DFT results

r2SCAN+SOC run on Pt3Ag2Cu (P-3m1) finished: formation energy = -0.09 eV/atom